r2SCAN predicts that a Re dopant on an Al site (Re(Al)) in Al₇BN₈ (#8) (ordered alloy, Wyckoff position 4b, coordinated by 4 N at an average distance of 1.90 Å) has a d_min(Re–N), q = +1 of 1.97 Å, a displacement of Re from the lattice site in charge state +1 of 0.20 Å, a d_min(Re–N), q = -1 of 2.07 Å and a displacement of Re from the lattice site in charge state -1 of 0.31 Å.